LaPd2SiP (I4mm) | DFT-r2SCAN | number of 3p electrons per silicon atom in filled states 2.7 | normalized first moment of the occupied Si 3p projected density of states about EF -3.73 eV | number of 3p electrons per phosphorus atom in filled states 3.7 | normalized first moment of the occupied P 3p projected density of states about EF -4.02 eV
GaCrWO6 (P42nm) | r2SCAN+U | number of 5d electrons per tungsten atom in filled states 2.9 | mean energy of the filled tungsten 5d states measured from the valence band edge -5.11 eV | number of 2p electrons per oxygen atom in filled states 4.9 | mean energy of the filled oxygen 2p states measured from the valence band edge -3.42 eV
ScIrAs (P-62m) | DFT-r2SCAN | number of 4p electrons per arsenic atom in filled states 3.7 | normalized first moment of the occupied As 4p projected density of states about EF -5.05 eV
La8MgNi2Al (Imm2) | DFT-r2SCAN | number of 5d electrons per lanthanum atom in filled states 2.3 | normalized first moment of the occupied La 5d projected density of states about EF -1.32 eV | number of 4f electrons per lanthanum atom in filled states 0.1 | normalized first moment of the occupied La 4f projected density of states about EF -1.11 eV | number of 3d electrons per nickel atom in filled states 8.8 | normalized first moment of the occupied Ni 3d projected density of states about EF -2.10 eV
Ba2PdHfO6 (Fm-3m) | DFT-r2SCAN | number of 2p electrons per oxygen atom in filled states 5.1 | mean energy of the filled oxygen 2p states measured from the valence band edge -2.14 eV
CaZrB4 (P6/mmm) | DFT-r2SCAN | number of 4d electrons per zirconium atom in filled states 2.8 | normalized first moment of the occupied Zr 4d projected density of states about EF -3.34 eV | number of 2p electrons per boron atom in filled states 2.6 | normalized first moment of the occupied B 2p projected density of states about EF -3.52 eV
CoS6F2 (P-1) | r2SCAN+rVV10 | number of 3d electrons per cobalt atom in filled states 7.2 | mean energy of the filled cobalt 3d states measured from the valence band edge -2.53 eV | number of 3p electrons per sulfur atom in filled states 3.7 | mean energy of the filled sulfur 3p states measured from the valence band edge -3.74 eV | number of 2p electrons per fluorine atom in filled states 5.7 | mean energy of the filled fluorine 2p states measured from the valence band edge -4.02 eV
La5Ag2Au (I4/mcm) | DFT-r2SCAN | number of 5d electrons per lanthanum atom in filled states 2.3 | normalized first moment of the occupied La 5d projected density of states about EF -1.33 eV | number of 4f electrons per lanthanum atom in filled states 0.1 | normalized first moment of the occupied La 4f projected density of states about EF -1.30 eV | number of 4d electrons per silver atom in filled states 9.7 | normalized first moment of the occupied Ag 4d projected density of states about EF -5.22 eV